Simulation summary

Q: What does py-sc-fermi, on r2SCAN's energies with HSE06's band edges give for BeZnGe2As4 (Pc)?
A: The EF − E_VBM (T = 300 K) is -0.03 eV and the log10 of the free hole concentration in cm⁻³ at 300 K is 19.3.